Calculations on AlFI* → AlF* + I* on the Al-terminated NiAl(100) surface with RPBE//rev-vdW-DF2 (remark: this method puts whole depositions too far uphill) yield a reaction energy E_rxn, non-interacting separate adsorbates of -0.71 eV.
Calculations on the surface reaction Al(CH3)3Cl* + RuCl(CO)3* ⟶ Ru(CH3)Cl(CO)3* + Al(CH3)2Cl* on the Al/Ru-terminated RuAl(110) slab with RPBE//rev-vdW-DF2 (remark: this method puts whole depositions too far uphill) yield a reaction energy E_rxn, non-interacting separate adsorbates of -1.08 eV.